Computed values

RuRh3 in P63/mmc, (10-10) surface, 9.3 Å film
functional: r2SCAN+rVV10
remark: doubtful
density of states within about 0.2 eV of the Fermi energy: 1.660 states/eV per atom

hexagonal Ti3Nb3Ge2Si in P-62m, #189, (10-10) slab, d_slab = 17.7 Å
functional: HSE12s
density of states within about 0.2 eV of the Fermi energy: 0.391 states/eV per atom

tetragonal YCoRuGe2 in I-4m2, #119, (100) slab, d_slab = 6.1 Å
functional: DFT-PBEsol
density of states within about 0.2 eV of the Fermi energy: 0.934 states/eV per atom

Pd2AuCuSn4, thin film exposing the (10-10) face, approximately 11 Å thick
functional: DFT-HSE06
density of states within about 0.2 eV of the Fermi energy: 0.414 states/eV per atom

hexagonal MgPtSn in P-62m, #189, (10-10) slab, d_slab = 10.7 Å
functional: DFT-PBEsol
density of states within about 0.2 eV of the Fermi energy: 0.378 states/eV per atom

orthorhombic ScPtGe in Pnma, #62, (001) slab, d_slab = 11.1 Å
functional: r2SCAN+SOC
remark: doubtful
density of states within about 0.2 eV of the Fermi energy: 0.485 states/eV per atom

tetragonal Y3Te2Se in I4/mmm, #139, (110) slab, d_slab = 5.9 Å
functional: r2SCAN+SOC
density of states within about 0.2 eV of the Fermi energy: 0.403 states/eV per atom

tetragonal CaZn4Al2 in I4/mmm, #139, (101) slab, d_slab = 8.2 Å
functional: DFT-PBEsol
remark: doubtful
density of states within about 0.2 eV of the Fermi energy: 0.423 states/eV per atom

tetragonal NbW8 in I4/mmm, #139, (100) slab, d_slab = 14.3 Å
functional: DFT-PBEsol
density of states within about 0.2 eV of the Fermi energy: 0.750 states/eV per atom

hexagonal Y3PtIn3Sn2 in P-62m, #189, (10-10) slab, d_slab = 19.5 Å
functional: DFT-PBEsol
density of states within about 0.2 eV of the Fermi energy: 0.429 states/eV per atom

Sc3Ag2Ga4 in C2/m, (110) surface, 11.8 Å film
functional: DFT-HSE06
density of states within about 0.2 eV of the Fermi energy: 0.294 states/eV per atom

tetragonal Ni2GaSi in P4/mmm, #123, (110) slab, d_slab = 5.9 Å
functional: DFT-r2SCAN
density of states within about 0.2 eV of the Fermi energy: 0.432 states/eV per atom

NbV4Pt5 in P4/mmm
functional: DFT-r2SCAN
density of states within about 0.2 eV of the Fermi energy: 0.624 states/eV per atom

Ca, (0001) film, about 13 Å thick
functional: DFT-PBEsol
density of states within about 0.2 eV of the Fermi energy: 1.463 states/eV per atom

tetragonal Zr4NiCu in I422, #97
functional: MGGAC
density of states within about 0.2 eV of the Fermi energy: 0.982 states/eV per atom

LaTiAlGe2 in I-4m2, (100) surface, 8.1 Å film
functional: r2SCAN+SOC
density of states within about 0.2 eV of the Fermi energy: 0.732 states/eV per atom